Calculated properties

Crystal & Space group & System & Theory & Result \\
\hline
F₆InMnV & #163 & - & DFT-r2SCAN & maximum local spin moment 4.596 μB; energy relative to the ordered P312 structure -0.274 meV per atom \\
TcPt3O6 & Cmmm & +1.5% biaxial strain in the (010) plane & DFT-r2SCAN & lattice parameter along the a axis 6.845 Å; b lattice parameter 9.671 Å; c 3.477 Å; density 11.24 g cm⁻³; ⟨dNN⟩ 2.028 Å; distance from oxygen to the closest atom in its first coordination shell 1.989 Å \\